{"compound": "CH2CHCH2O adsorbed on Rh(111)", "method": "rev-vdW-DF2", "shortest C–Rh bond length between adsorbate and surface [Å]": 2.16, "shortest O–Rh bond length between adsorbate and surface [Å]": 2.10, "d_max(C-H) within the adsorbate [Å]": 1.10, "longest C-C bond length in the adsorbate [Å]": 1.51, "adsorbate C–O bond length [Å]": 1.44}